First-principles data

Na2O8PdS2 in #2 by r2SCAN meta-GGA => mean Bader basin volume (Na) 8.9 Å³, mean Bader basin volume (Pd) 19.0 Å³, mean Bader basin volume (S) 3.5 Å³, mean Bader basin volume (O) 16.0 Å³
IrLa6P2Se3 in #12 by r²SCAN+rVV10 => mean Bader basin volume (La) 22.6 Å³, mean Bader basin volume (Ir) 33.5 Å³, mean Bader basin volume (P) 31.9 Å³, mean Bader basin volume (Se) 33.6 Å³